Computed values

Q: What does HISS give for an O vacancy with added F near the interface of Hf0.5Zr0.5O2/SiO2 on Si(001) (0.1 Å on the Hf0.5Zr0.5O2 side of interface 2, the first interface of SiO2 with Hf0.5Zr0.5O2) (remark: one site in one model; not checked against measurements)?
A: The binding energy Eb with respect to a free F atom (EF at the Si CBM, Eb > 0 if bound) is 5.46 eV.

Q: What does RPBE give for interfacial Hf in the coincidence cell of Cu(111) on Ta-terminated trigonal Ta2N(0001) (one impurity atom per 0.72 nm², near-coincidence match of 13:9 surface cells, in-plane rotation 13.9°, misfit accommodated by straining Ta2N -1.2% and -1.2%) (remark: the same calculation in r2SCAN missed its lab check; an idealized interface, with no sites tried inside the Ta2N; the conductor would break within itself first)?
A: The Rice-Wang change in work of separation per solute atom, solute on the Ta2N fracture surface (negative if embrittling) is 0.78 eV.

Q: What does r2SCAN with HSE06 band edges give for Co on Hf's site in HfO2 (space group Pca21) (in the growth that favours it most, with chemical potentials relative to the elements of -1.77 eV for Co and -9.15 eV for Hf) (remark: not checked against measurements)?
A: The formation energy E_f of the defect with charge -4 for a Fermi level at the top of the valence band is 17.27 eV and the formation energy with the Fermi level at midgap is 0.33 eV.

Q: What does r2SCAN+rVV10//rev-vdW-DF2 give for HCOOH(ads) → HCOO(ads) + H(ads) on Mo(321) at a PhEt precoverage of 1.2 nm⁻² (1.67 nm² cell, PhEt: ethylbenzene) (remark: the same calculation in rev-vdW-DF2 missed its lab check on clean surfaces' barriers; the clean surface's cell may differ in width)?
A: The ΔΔE_TS (covered − clean, each vs. gas phase) is -0.15 eV.

Task: estimate the rev-vdW-DF2 result for CH3CHCH2 adsorbed on Al/Cu-terminated θ-CuAl2(101) (remark: this method missed its lab check).
Answer: adsorption energy E_ads (negative = bound) -0.41 eV and formation energy relative to CH4(g) and H2(g) 2.42 eV

Q: What does r2SCAN on HSE06 geometries give for Ta on Al's site in wurtzite AlN (space group P63mc) (charge +1, spin 1/2, about Cs symmetry, nucleus: N with 3 Al at 1.89 to 1.90 Å and 1 Ta at 2.03 Å, 2.03 Å from the atom with the most spin) (remark: in a test radical the isotropic part was over 25% off the all-electron value)?
A: The ¹⁴N isotropic hyperfine coupling constant is 1.30 MHz and the axial part b of the ¹⁴N hyperfine interaction (A∥ = a_iso + 2b) is 2.66 MHz.

Task: estimate the PBEsol result for the band of the Hf-Cl stretch of Cl bonded to Hf (one mode per cell) at the reacting site after the step O-HfCl3* + H2O → O-HfCl2(OH)* + HCl (earlier: HfCl4 binds at O-H and loses Cl as HCl) on hydroxylated monoclinic ZrO2(-111) (bridging OH density 4.5 nm⁻²) (in-plane cell area of 1.3 nm²) (remark: such values missed their lab check in r2SCAN+rVV10; the product may have lower forms; less sure, as it couples to atoms that were held).
Answer: harmonic frequency 341 cm^-1

Q: What does ωB97M-V//ωB97X-D3(BJ) give for the product complex of the gas-phase ligand exchange SnCl2 + Ga(CH3)3 → Sn(CH3)Cl + Ga(CH3)2Cl (singlet) (remark: not checked against measurements)?
A: The 298 K enthalpy referenced to the isolated reactants is -107.9 kJ/mol.

Task: estimate the r2SCAN on HSE06 geometries result for Mn_Ga-Li_i in wurtzite GaN (space group P63mc) (charge 0, spin 5/2, about Cs symmetry, nucleus: Ga with 4 N at 1.91 to 1.97 Å, 3.04 Å from the atom with the most spin).
Answer: N↑ − N↓ in the atom's Voronoi cell 0.009 electrons

Task: estimate the rev-vdW-DF2 result for the band of the C-C stretch of CH3 bonded to C (mixed with the rock of CH3 bonded to C; the 2nd highest in wavenumber of 4 such; one mode per cell) at the reacting site before the step O-SiH2(NHtBu)* + H2O → O-SiH2(OH)* + tBuNH2 (earlier: SiH2(NHtBu)2 binds at O-H and loses NHtBu as tBuNH2) on amorphous InGaZnO4 with 6.9 OH/nm² (in-plane cell area of 1.2 nm²) (remark: not checked against measurements; one small patch, and a learned potential made the glass).
Answer: IR intensity per cell from the dynamic dipole normal to the surface 0.1 km/mol

Task: estimate the RPBE//rev-vdW-DF2 result for CHCCHC adsorbed on the Rh (100) facet (remark: the same calculation in rev-vdW-DF2 missed its lab check).
Answer: formation energy relative to CH4(g) and H2(g) 5.24 eV

Task: estimate the LAK with a full core hole on r2SCAN geometries result for an O atom (neighbours In at 2.16 Å (which has 5 O), In at 2.21 Å (5 O), In at 2.32 Å (5 O), Zn at 2.48 Å (5 O); 1.65 Å from the defect) at an O vacancy (charge +2; the missing O was bonded to 3 In and 1 Zn; nearest metals In at 2.0 Å, Zn at 2.3 Å, In at 2.4 Å, In at 2.7 Å and In at 3.5 Å) in amorphous indium zinc oxide with an atomic In:Zn ratio of 1:3 (remark: such values missed their lab check; a learned potential made the glass; includes a lasting rearrangement of the glass).
Answer: chemical shift of the O K absorption edge onset vs. the same atom with the defect absent -0.56 eV and O K-edge XAS spectral centroid relative to that of the same atom in the absence of the defect -1.01 eV